Simulation summary

Within HSE06 hybrid DFT, the (11-23) surface of TbFe3(BO3)4 in R32 (outermost layer O, subsurface 2 O, from the bulk band edges) (remark: 4f levels left out) is found to have an ionization potential of 7.8 eV.
Within HSE06 hybrid DFT, the (100) surface of ordered Ba0.5Ca0.5Ga2O4 in Imm2 (outermost layer BaCaO2, subsurface O, from the bulk band edges) is found to have an ionization potential of 6.5 eV.
The (101) surface of Ag3CuIn4Te8 in P-4 (outermost layer Te, subsurface Te, 2 In, Te, Te and 2 In, from the bulk band edges) was studied in r2SCAN+rVV10, where its ionization potential equals 5.1 eV.
The (11-1) surface of Ba3Y2Cu2PtO10 in C2/m (outermost layer O, subsurface BaCu, from the bulk band edges) was studied in r2SCAN meta-GGA, where its ionization potential equals 4.2 eV.